DFT results

crystal, case, theory, remark, forward barrier [eV], reverse barrier [eV], reaction energy (final less initial state) [eV]
oxygen vacancy near the a-HfO2/a-SiO2 interface (model 2), "0.6 Å into the amorphous SiO2 from interface 1, total charge 0, reaction: the O vacancy + H2 → 2 H on its cations", HSE06 hybrid DFT, one path at one site in one model; the bonds that change differ from those named; not checked against measurements, 2.20, 2.57, -0.37